formula & symmetry & system & method & result \\
\hline
RbTlO & P4/nmm & (100) surface, 12.7 Å film & LAK & ionization energy 3.65 eV \\
B4 C4 Ca1 Pb1(100) & I422 & 10.8 Å thick layer & HSE06@PBE & theoretical direct band gap 1.447 eV \\